{"compound": "In-site-doped In2O3 (Ia-3) with [Nb]/([Nb] + [In]) = 1.56% (4.8×10²⁰ cm⁻³)", "system": "ordered neutral dopants, site CN = 6 (O neighbors), undoped-host lattice (r2SCAN), site sym. 2, w/o SOC", "method": "TASK on r2SCAN geometries", "remark": "the same calculation in HSE06 missed its lab check; the Fermi level is uncertain", "Fermi energy referenced to the VBM [eV]": 3.754, "upward shift of the absorption onset energy [eV]": 1.105}
{"compound": "MgZnO2 in space group Pmc2₁ doped to 1.3×10²¹ cm⁻³ with Sb on the Zn sublattice (6.25% of sites)", "system": "ordered alloy host, neutral dopants in a periodic supercell, lattice fixed at undoped r2SCAN values, C_s site, without spin-orbit coupling", "method": "TASK on r2SCAN geometries", "remark": "the same calculation in HSE06 missed its lab check; another form is close in energy, and other methods may prefer it; the band is ill-defined, so it's taken as rigid; the Fermi level is uncertain; dopant states pin the Fermi level, so the carrier count is an estimate", "Fermi energy referenced to the VBM [eV]": 4.715, "upward shift of the absorption onset energy [eV]": 0.944}
{"compound": "Si-doped InN (P63mc, 2.78% of In sites substituted, 8.9×10²⁰ cm⁻³)", "system": "periodic charge-neutral doping, pristine r2SCAN lattice constants, SOC not included", "method": "DFT (r2SCAN)", "remark": "the same calculation in HSE06 missed its lab check", "Fermi energy referenced to the VBM [eV]": 1.609, "upward shift of the absorption onset energy [eV]": 1.700, "electron conductivity effective mass [m₀]": 0.431, "plasma energy E_p without background dielectric screening [eV]": 1.69}
{"compound": "Si3Ge (P-4m2) with Sb on 1.04% of the Si sites (3.8×10²⁰ cm⁻³)", "system": "ordered alloy, periodic array of neutral dopants, site beside 2 Si and 2 Ge, at the undoped r2SCAN lattice, site symmetry mm2, no spin-orbit coupling", "method": "TASK on r2SCAN geometries", "remark": "the same calculation in HSE06 missed its lab check; another form is close in energy, and other methods may prefer it; the sampled k-points may miss some valleys", "Fermi energy referenced to the VBM [eV]": 1.076, "electron conductivity effective mass [m₀]": 0.433, "plasma energy E_p without background dielectric screening [eV]": 1.10}